{"compound": "triclinic Nb7AlB6", "space_group": "P-1, No. 2", "system": "two dopants in close proximity", "method": "HSE12", "density of states within about 0.4 eV of the Fermi level [states/eV per atom]": 0.200}
{"compound": "In2Al2BAs5", "space_group": "R3m", "system": "(11-20) surface, 4.0 Å film", "method": "r2SCAN meta-GGA", "surface energy [J/m2]": 0.4}